MgZnO2 (Pmc21) with Ge on 6.25% of the Zn sites (1.3×10²¹ cm⁻³), ordered alloy, periodic array of neutral dopants, at the undoped r2SCAN lattice, site symmetry m, no spin-orbit coupling
functional: r2SCAN meta-GGA
remark: not checked against measurements; another form is close in energy, and other methods may prefer it; one dopant per cell can't show mixed charge states
host-band free-carrier count per dopant: 0.00

initially bare monoclinic HfO2(-111), then modified (O replaced by 2 F: 3.1 per nm²), recoil ejection of Hf from the surface, kick along the outward normal to the Hf atom, which has 4 Hf-O and 3 Hf-F bonds to the surface and lies 1.78 Å below the highest atom, 1.31 nm² cell at 0 K
functional: r2SCAN molecular dynamics
remark: not checked against measurements; may be off, as the trajectory didn't conserve energy well; it passes close to another atom
ejection threshold energy, Hf leaving as HfF2O: 23.1 eV

amorphous GaZnO_x (Ga/Zn = 2/1), Ga atom (bonded to 4 O at 1.80 to 1.93 Å) (the lower in coupling of 2 such), quenched structure 5, no defects
functional: HSE06 on r2SCAN geometries
remark: such values missed their lab check; a learned potential made the glass
⁷¹Ga quadrupole coupling C_Q (eQV_zz/h): -19.7 MHz

otherwise H-covered Si(001) with a (2×1) reconstruction, reaction GeH3SiH3(g) → GeH2SiH3* + H* (dissociative adsorption) at neighbouring atoms of two dimers in one row (bare Si and bare Si), A = 2.36 nm² per surface cell
functional: RPBE//r2SCAN+rVV10
remark: not checked against measurements
pre-reaction adsorption energy, negative when bound: 0.10 eV
reaction energy with the separated reactants as the zero of energy, to the product: -2.06 eV

anatase titanium dioxide, manganese incorporated on the titanium sublattice, charge 0, spin 3/2, about D2d symmetry, nucleus: O with 1 Mn at 1.89 Å and 2 Ti at 1.94 to 1.95 Å, 1.89 Å from the atom with the most spin, mean of 2 alike
functional: DD-PBE0 on HSE06 geometries
isotropic ¹⁷O hyperfine constant A_iso: -0.12 MHz
uniaxial hyperfine constant b of the oxygen-17 nucleus (A∥ = a + 2b): 3.22 MHz
¹⁷O nuclear quadrupole coupling e²Qq/h: 2.86 MHz
Voronoi spin population of the atom: 0.012 electrons

clean m-ZrO2(-111), O atom (in C9H21O3Ti; bonded to C and Ti) of reacted Ti(OiPr)4 (split into C9H21O3Ti (on O and Zr) and C3H7O (on Zr)), 0.56 nm⁻² coverage
functional: r2SCAN ΔSCF on r2SCAN+rVV10 geometries
remark: its lab check passed, but had no case like this; other products may be lower
O 1s BE (vs. E_vac of the adsorbate-free surface, one-point calibration to experiment): 536.50 eV
oxygen 1s core-electron binding energy shift (ΔCEBE) from the same level in the substrate: 1.35 eV
initial-state part of BE(O 1s) − BE(substrate O 1s): 0.81 eV
final-state (screening) contribution to the O 1s binding energy shift from the substrate line: 0.54 eV

ordered Hf0.5Zr0.5O2 [Cmmm], cobalt incorporated on the hafnium sublattice
functional: r2SCAN with HSE06 band edges
remark: a further charge may be stable; this method missed its lab check
max. stable charge state q: 2 e
lowest charge state that is stable: -3 e

β-Si3N4(0001) with 6.0 NH2 and 6.0 NH per nm², band of the N-H stretch of NH bonded to Hf and Si (one mode per cell) at the reacting site after the step N-H* + N-HfCl3* → (N)2HfCl2* + HCl (earlier: HfCl4 binds at N-H and loses Cl as HCl), 1.5 nm² cell
functional: rev-vdW-DF2
remark: not checked against measurements; the product may have lower forms
IR band intensity per simulation cell (electric field along the surface normal): 0.3 km/mol

amorphous InGaO_x (In/Ga = 1/2), In atom (bonded to 5 O; to 6 O without the defect; 2.20 Å from the defect) at an O vacancy (charge 0; the missing O was bonded to 2 In and 2 Ga; nearest metals Ga at 1.5 Å, In at 1.8 Å, In at 2.2 Å, Ga at 2.5 Å and Ga at 3.7 Å)
functional: LAK on r2SCAN geometries
remark: such values missed their lab check, which had only other elements; a learned potential made the glass
quadrupole coupling constant C_Q of ¹¹⁵In: -179 MHz

4H-SiC [P63mc], Al on Si's site next to C on Si's site, 4H polytype, charge 0, spin 1/2, on the quasi-cubic site of Si and the quasi-cubic site of Si, about C1 symmetry, nucleus: C with 3 Si at 1.85 to 1.87 Å and 1 Al at 1.96 Å, 3.26 Å from the atom with the most spin
functional: HSE06 hybrid DFT
principal ¹³C hyperfine coupling constant of smallest magnitude: -0.41 MHz
intermediate-magnitude principal value of the ¹³C hyperfine tensor: -0.52 MHz
largest-magnitude principal component of the carbon-13 HFC tensor: 29.6 MHz
core-polarization contribution to the ¹³C isotropic hyperfine coupling constant: -11.4 MHz

hydroxylated wurtzite ZnO(0001), with 5.6 bridging OH per nm², I atom (bonded to Si) of intact adsorbed SiH2I2, coverage 0.92 per nm²
functional: r2SCAN on r2SCAN+rVV10 geometries
remark: the slab has an unscreened polarization field; at best metastable, as a reacted form is lower; a bond of the surface opens
ground-state Bader charge of I: -0.52 e
Bader charge on I in the core-hole state, including the charge of the hole: 0.07 e
extra electrons in the adsorbate's Bader volumes with the core hole relative to the ground state (overestimate of charge transfer): 0.21

HfSiO4 [I41/amd], Si on Hf's site next to Y on Hf's site, charge -2, spin 1/2, about C1 symmetry, nucleus: O with 2 Si at 1.65 to 1.75 Å and 1 Hf at 2.31 Å, 1.75 Å from the atom with the most spin
functional: HSE06 hybrid DFT
smallest-magnitude principal value of the ¹⁷O hyperfine tensor: -66.2 MHz
¹⁷O HFC principal value A_ii (second largest in magnitude): -66.4 MHz
principal component of A(¹⁷O) with the largest absolute value: -88.4 MHz
A_iso^core(¹⁷O): 4.51 MHz

amorphous-phase In2O3, O atom (bonded to 4 In; 2.30 Å from the defect) at an O vacancy (charge +2; the missing O was bonded to 4 In; nearest metals In at 2.1 Å, In at 2.1 Å, In at 2.6 Å, In at 3.0 Å and In at 3.5 Å)
functional: HSE06 on r2SCAN geometries
remark: such values missed their lab check; a learned potential made the glass
nuclear quadrupole coupling constant C_Q of ¹⁷O: 3.07 MHz

Sn[N(CH3)2]4 on the clean Cu(100) surface, adsorbed without dissociation, 0.99/nm²
functional: r2SCAN+rVV10
remark: partly dissociated, with a bond stretched by over 18%; at best metastable, as a reacted form is lower in r2SCAN+rVV10
shortest interfacial Sn-Cu bond, adsorbate Sn to substrate Cu: 2.65 Å
shortest interfacial N-Cu bond, adsorbate N to substrate Cu: 1.99 Å
largest Δd(Sn-N) on adsorption: 0.477 Å
largest Δd(C-N) on adsorption: 0.015 Å
largest Δd(C-H) on adsorption: 0.014 Å

amorphous phase of In-Ga-Zn-O with 1:1:2 cation stoichiometry, O atom (bonded to 2 Ga and 1 Zn; 3.21 Å from the defect) at interstitial H (charge -1; as H on metal; nearest metals Ga at 1.7 Å, Zn at 1.8 Å, Zn at 2.3 Å, Ga at 2.4 Å and Ga at 3.5 Å)
functional: HSE06 on r2SCAN geometries
remark: such values missed their lab check; a learned potential made the glass; usually not the lowest form at this charge
nuclear quadrupole coupling constant C_Q of ¹⁷O: 5.65 MHz

hydroxylated Al2O3(0001) of the α phase, with 15.3 bridging OH groups per nm², reaction O-AlMeCl* + N2O → O-AlCl(OMe)* + N2 (oxidant's insertion; following O-H* + AlMe2Cl → O-AlMeCl* + CH4; the grafted Al is bonded to one O and two OH of the surface), in-plane supercell area of 1.37 nm²
functional: r2SCAN+rVV10
vacuum-referenced highest occupied level of the unreacted slab: -6.27 eV
lowest unoccupied energy level of the starting slab with respect to vacuum: -1.31 eV
outward dipole change Δμ per cell (TS − initial surface): 0.04 e Å
Hirshfeld charge at the TS geometry of the Al atom taking part in the reaction: 0.42 e